Computed values

formula; space group; case; functional; remark; surface formation energy [J m⁻²]
VTaC₂; #166; (10-10)-oriented surface, 3.6-Å-thick slab; PET-OMat-S (machine-learned potential); -; 2.57
scheelite SrWO4; I41/a; (001) surface, 11.8 Å film; PBEsol; -; 0.47
GeSi₂C₂Sn; #119; (100)-oriented surface, 5.2-Å-thick slab; r2SCAN; doubtful: the cells may differ in a second way, such as a distortion that only some of them made, so their differences needn't come from the stated change; 1.55
TiAu₂; #139; (100)-oriented surface, 5.1-Å-thick slab; PBEsol; -; 2.00